formula, case, theory, remark, WBI(Ga–P_leaving), IAO charge on the central Ga atom [e], charge of the departing P atom in the intrinsic atomic orbital basis [e]
the second intermediate in the aqueous cleavage of the Ga-P bond of Ga(OH)2(H2O)-PH2 (a cluster model of GaP) by H3PO4, "4 further explicit waters, etchant at 1 mol/L, a path on which the metal first binds the new group; at this point: with the bond whole and a new group other than water on the metal", ωB97M-V/SMD//B3LYP-D4, -, 0.69, 1.16, 0.33
the third transition state in the aqueous oxidation of the Ga-P bond of GaCl2(H2O)-PH2 (a cluster model of GaP) by H2O2, "3 further explicit waters, etchant at 1 mol/L, multistep oxidation; at this point: P-O forms, Ga-P breaks, O-O breaks and H transfer", ωB97M-V/SMD//B3LYP-D4, "probably too high, as this functional overestimates saddles with a long O-O bond", 0.21, 0.98, 0.38